Simulation summary

- wurtzite aluminum nitride (P6_3mc, No. 186), substitutional antimony on the nitrogen site, total magnetic moment 3 μB for q = +3 and 2 μB for q = +2: HISS (remark: the spin is unsure; such values missed their lab check) emission width at 0 K (electron capture at charge +3) 0.51 eV
- (101)-oriented α-cristobalite SiO2 with 4.9 × 10¹⁴ surface NH2 groups/cm², surface N atom (bonded to H and Si, and to Al of the adsorbate; level with the adsorbate-free surface's top heavy atom) beside the adsorbed product of the step N-H* + AlCl3 → N-AlCl2* + HCl, surface concentration Γ = 0.61 nm⁻²: r²SCAN on r²SCAN+rVV10 geometries (remark: one of several forms of this termination; the surface is metastable, as it has a lower form; the product may have lower forms) Bader charge of N (ground state) -1.97 e, Bader charge of N (with the core hole, counting its charge) -1.52 e
- 4H-silicon carbide (P6_3mc, No. 186), pair made of a silicon monovacancy and substitutional sulfur on the carbon site, 4H polytype, charge 0, spin 1, on the hexagonal site of C and the hexagonal site of Si, about Cs symmetry, nucleus: C with 4 Si at 1.88 to 1.90 Å, 2.95 Å from the atom with the most spin, mean of 2 alike: DD-PBE0 on HSE06 geometries isotropic ¹³C hyperfine coupling a 6.82 MHz, axial ¹³C hyperfine coupling b (A∥ = a + 2b) 2.42 MHz, net spin on the atom (in its Voronoi cell) 0.042 electrons
- wurtzite gallium nitride, pair made of substitutional iron on the gallium site and substitutional calcium on the gallium site, charge 0, spin 2, about Cs symmetry, nucleus: Ca with 4 N at 2.21 to 2.28 Å, part of the defect, 3.15 Å from the atom with the most spin: HSE06 hybrid DFT (remark: the isotropic part lacks core polarization) principal ⁴³Ca hyperfine value (smallest in size) -0.48 MHz, principal ⁴³Ca hyperfine value (middle in size) 0.64 MHz, principal ⁴³Ca hyperfine value (largest in size) -0.78 MHz